DFT results

clean Si0.5Ge0.5(001)-(2×1) with ain-plane = a_Si (ε = −2.0%), reaction PH3(g) → PH2* + H* (dissociative adsorption; PH2 goes to the Si atom and H to the Ge atom) at the two atoms of one dimer (bare Si and bare Ge), 2.36 nm² cell | r2SCAN+rVV10 (remark: one random arrangement of the alloy) | R(P-Si) in the transition-state geometry, new bond 2.27 Å | R(H-Ge) in the transition-state geometry, new bond 1.95 Å | TS bond length of the P–H bond that is cleaved 1.64 Å | lower bound on the imaginary frequency of the transition state 894 1/cm